Formula  Symmetry  System  Functional  Remark  Result  experimental value
BiScO3  R3c  biaxially strained by -0.5% in the (0001) plane  GGA-PBE  -  energy relative to the unstrained cell 0.599 meV/atom; mean in-plane stress, positive in tension -1.395 GPa  -
β-CoAl  -  -  EAM (force field)  -  bulk modulus 157 GPa  bulk modulus = 162 GPa (CsCl type)
NaTaN2  R-3m  -  GGA-PBEsol  without LO-TO splitting  highest zone-center phonon 664 cm-1  -
ordered InAs0.5P0.5  P3m1  biaxially strained by -1% in the (0001) plane  r²SCAN  -  theoretical band gap 0.55 eV  -
AgCo7O8  R-3m  -  PW91  -  largest spin moment on one atom 2.387 μB  -
Ce2GaScO6  P4/mmm  at 10 GPa  DFT-LDA  -  volume 11.3 Å³/atom  -
carrollite (CuCo2S4)  -  at p = 1.5 GPa  GGA-PBEsol  -  density of states within about 0.4 eV of the Fermi level 0.480 states/eV per atom  -
YTaO4  Imm2  -  GGA-PBEsol  -  energy relative to the Pmn21 order 0.000 meV/atom  -
InGaO3  R-3  at p = 16 GPa  GW (G0W0@PBE)  -  theoretical smallest direct gap 4.051 eV  InGaO3 (β-Ga2O3 type, C2/m) at ambient pressure: band gap = 3.3 eV (approximate)
LaPO4  Cmcm  -  GGA-PBE  doubtful  hole mass (harmonic mean over directions) 1.716 m_e  -
Y3In2N5  R-3m  -  PET-OMat-S (machine-learned potential)  -  shear modulus (Hill average) 94.32 GPa; Young's modulus (Hill average) 234.5 GPa; elastic constant C11 294.2 GPa; elastic constant C12 89.68 GPa; elastic constant C13 77.33 GPa; elastic constant C33 292.4 GPa  -
InGaAl2N4  P3m1  under uniaxial strain of -0.5% in the [1-100] direction  GGA-PBEsol  -  volume 11.9 Å³/atom  -